First-principles data

Crystal	System	Method	Remark	²⁷Al quadrupolar coupling constant [MHz]
w-aluminium nitride	K substituting for Al (K<sub>Al</sub>), charge +1, spin 3/2, about C3v symmetry, nucleus: Al with 4 N at 1.86 to 1.89 Å, 1.89 Å from the atom with the most spin, mean of 6 alike	PBEsol on HSE06 geometries	a state with opposed spins is lower; the ground state is unsure; the sign means little, as η is near 1	3.61